First-principles data

rock-salt TiN [Fm-3m], +1.5% biaxial strain in the (001) plane, other dimensions held | DFT (LDA) (remark: without LO-TO splitting) | maximum zone-center phonon frequency (no LO-TO splitting) 551 cm⁻¹
tetragonal CuNaO2 [No. 123] | TPSS (remark: doubtful: it includes the strain energy of another functional's geometry) | energy per atom referenced to the Cmcm structure 234.7 meV atom⁻¹
tetragonal Ba2H6Zn [No. 139], keeping the Pb2ZnH6 lattice | DFT (r2SCAN) | theoretical minimum direct energy gap 1.645 eV
tetragonal BLiO4Si [No. 82] | HSEsol | theoretical E_gap 8.5 eV